Simulation summary

crystal	space group	case	theory	computed minimum direct band gap [eV]
ordered AlP0.75As0.25	P-4m2, #115	+1.6% strain along the [100] axis, no transverse cell relaxation	HSE06	2.136